Calculated properties

RhSi (Pnma, no. 62), Rh interstitial / RPBE + transition-state theory with r²SCAN vibrations (remark: the same calculation in r2SCAN missed its lab check on diffusion in compounds; a lower path may exist) / log10 of the defect's own diffusion coefficient in cm²/s at 300 °C (along c) -16.3